WReSnSe6 (Cm, monoclinic), (001) plane strained biaxially by +1%
functional: PBE+D3(BJ)
a-axis length: 12.12 Å
cell length b: 3.210 Å
lattice constant c: 10.48 Å
ρ: 8.175 g/cm^3
average nearest-neighbor distance: 2.582 Å
shortest W–neighbor distance in the first coordination shell: 2.540 Å

InGaN2 (Cm), +1.2% biaxial strain in the (010) plane
functional: GGA-PBEsol
a-axis length: 12.58 Å
cell length b: 3.310 Å
lattice constant c: 8.038 Å
ρ: 6.549 g/cm^3
average nearest-neighbor distance: 2.008 Å
shortest N–neighbor distance in the first coordination shell: 1.951 Å

Fe2CrSi2O8 (P-1)
functional: PBE+U
a-axis length: 4.799 Å
cell length b: 5.959 Å
lattice constant c: 10.39 Å

Bi2Co4O9 (Pbam, orthorhombic)
functional: PBE+U
a-axis length: 7.706 Å
cell length b: 8.347 Å
lattice constant c: 5.878 Å